compound  space group  theory  cell volume per atom [Å3/atom]
IrMoV<sub>14</sub>  #123  r2SCAN  13.4
SmCoSi  P4/nmm  r2SCAN  18.4
Sc2HfGaC  P4/mmm  r2SCAN  17.5
Al<sub>6</sub>TiHf  #123  r2SCAN  16.1
RuMo<sub>2</sub>Nb<sub>3</sub>  #65  r2SCAN  16.4
Zn<sub>5</sub>Ag<sub>7</sub>Y  #44  r2SCAN  16.9
NbTlLi<sub>6</sub>O<sub>6</sub>  #166  r2SCAN  10.2
Cs<sub>2</sub>SiSe<sub>2</sub>S  #12  r²SCAN+rVV10  35.2